r²SCAN+U gives CrScCa2O6 in P21/c, No. 14 a magnitude of e²qQ/h at the Sc site of 14.7 MHz, a highest nuclear quadrupole resonance frequency of scandium of 3.13 MHz, a Vzz at the Cr nucleus of 7.01 ×10²¹ V/m², a ηQ(Cr) of 0.31, a magnitude of e²qQ/h at the Cr site of 25.4 MHz and a highest nuclear quadrupole resonance frequency of chromium of 12.9 MHz.
r²SCAN+U gives BaCo3P4O14 in P21/c, No. 14 a C11 of 149 GPa, a C12 of 58.1 GPa, a C13 of 66.7 GPa, a C22 of 128 GPa, a C23 of 58.9 GPa and a C33 of 195 GPa.